{"formula": "Zr4AuGe", "sg": "P4/mcc, no. 124", "case": "point defect Al_Ge, sublattice concentration 1/4", "xc": "r2SCAN", "unit-cell edge length a [Å]": 6.732, "lattice constant c [Å]": 5.499, "average bond length at the dopant site (10 nearest neighbors) [Å]": 2.847, "per-atom volume change ΔV/V0 [%]": 0.535}
{"formula": "Sc9Ga3O2", "sg": "P-3m1, no. 164", "case": "point defect Zn_Ga (site 2 of 2), sublattice concentration 1/6", "xc": "r2SCAN", "unit-cell edge length a [Å]": 6.161, "lattice constant c [Å]": 7.560, "average bond length at the dopant site (12 nearest neighbors) [Å]": 3.084, "per-atom volume change ΔV/V0 [%]": 0.030}
{"formula": "FeCoPd2P2", "sg": "P-4m2, no. 115", "case": "point defect Li_Pd, sublattice concentration 1/8", "xc": "r2SCAN", "unit-cell edge length a [Å]": 3.602, "lattice constant c [Å]": 5.778, "mean nearest-neighbor distance dNN of the dopant site [Å]": 2.487, "per-atom volume change ΔV/V0 [%]": -0.184}
{"formula": "Nb3WSi2C6", "sg": "P3m1, no. 156", "case": "point defect Mo_Nb (site 1 of 3), sublattice concentration 1/9", "xc": "r2SCAN", "unit-cell edge length a [Å]": 3.221, "lattice constant c [Å]": 16.85, "average bond length at the dopant site (4 nearest neighbors) [Å]": 2.003, "per-atom volume change ΔV/V0 [%]": -0.705}
{"formula": "ScZr12Zn3", "sg": "P4/mmm, no. 123", "xc": "r2SCAN", "unit-cell edge length a [Å]": 4.389, "lattice constant c [Å]": 17.61}
{"formula": "In3P2Sb", "sg": "P2_1, no. 4", "case": "point defect Ge_Sb, sublattice concentration 1/4", "xc": "PBEsol", "unit-cell edge length a [Å]": 4.163, "unit-cell parameter b [Å]": 7.062, "lattice constant c [Å]": 11.46, "average bond length at the dopant site (4 nearest neighbors) [Å]": 2.626, "per-atom volume change ΔV/V0 [%]": -2.123}
{"formula": "Ta7VC8", "sg": "P-1", "xc": "r2SCAN", "unit-cell edge length a [Å]": 3.133, "unit-cell parameter b [Å]": 5.433, "lattice constant c [Å]": 10.39}
{"formula": "LaIr4B4", "sg": "P4_2/n, no. 86", "case": "point defect Al_B, sublattice concentration 1/16", "xc": "r2SCAN", "unit-cell edge length a [Å]": 7.747, "lattice constant c [Å]": 4.020, "average bond length at the dopant site (5 nearest neighbors) [Å]": 2.338, "per-atom volume change ΔV/V0 [%]": 2.284}
{"formula": "ScNbB3", "sg": "Cmcm, no. 63", "xc": "r2SCAN", "unit-cell edge length a [Å]": 3.425, "unit-cell parameter b [Å]": 19.66, "lattice constant c [Å]": 3.125, "D_calc [g/cm3]": 5.377, "mean nearest-neighbour distance [Å]": 2.076, "minimum atomic pair distance r_min [Å]": 1.799}
{"formula": "HfTi2Bi", "sg": "P2_1/m, no. 11", "xc": "r2SCAN", "unit-cell edge length a [Å]": 3.965, "unit-cell parameter b [Å]": 3.964, "lattice constant c [Å]": 10.58, "D_calc [g/cm3]": 9.827, "mean nearest-neighbour distance [Å]": 2.882, "mean interatomic distance between bismuth and its 9 nearest neighbouring atoms [Å]": 2.963}
{"formula": "In3Al5PAs7", "sg": "Cm", "case": "Zn substituting for Al (site 2 of 5), 1 in 15", "xc": "r2SCAN", "unit-cell edge length a [Å]": 7.085, "unit-cell parameter b [Å]": 4.094, "lattice constant c [Å]": 27.12, "average bond length at the dopant site (4 nearest neighbors) [Å]": 2.478, "per-atom volume change ΔV/V0 [%]": -0.252}
{"formula": "CaIrGaAl", "sg": "C2/m, no. 12", "xc": "r2SCAN", "unit-cell edge length a [Å]": 10.60, "unit-cell parameter b [Å]": 4.160, "lattice constant c [Å]": 7.151, "D_calc [g/cm3]": 6.932, "mean nearest-neighbour distance [Å]": 2.620, "conventional unit-cell parameter β [°]": 90.67}
{"formula": "ordered Hg0.75Zn0.25Se0.25Te0.75", "sg": "Pmm2, no. 25", "case": "point defect Sb_Hg (next to 2 Se and 2 Te), sublattice concentration 1/12", "xc": "r2SCAN", "unit-cell edge length a [Å]": 4.551, "unit-cell parameter b [Å]": 9.026, "lattice constant c [Å]": 6.393, "average bond length at the dopant site (4 nearest neighbors) [Å]": 2.903, "per-atom volume change ΔV/V0 [%]": 1.937}
{"formula": "ordered GeSb2Se1.5Te2.5", "sg": "R3m, no. 160", "case": "point defect Sn_Sb (site 1 of 4), 25% Sn doping", "xc": "rVV10", "unit-cell edge length a [Å]": 4.230, "lattice constant c [Å]": 82.35, "average bond length at the dopant site (6 nearest neighbors) [Å]": 3.154, "per-atom volume change ΔV/V0 [%]": -0.615}
{"formula": "Co3GaC", "sg": "Pm-3m, no. 221", "case": "point defect S_C, sublattice concentration 1/7", "xc": "r2SCAN", "unit-cell edge length a [Å]": 3.739, "average bond length at the dopant site (6 nearest neighbors) [Å]": 2.084, "per-atom volume change ΔV/V0 [%]": 3.490}
{"formula": "ordered Si1.5Ge0.5C", "sg": "P-4m2, no. 115", "xc": "r2SCAN", "unit-cell edge length a [Å]": 3.288, "lattice constant c [Å]": 14.65}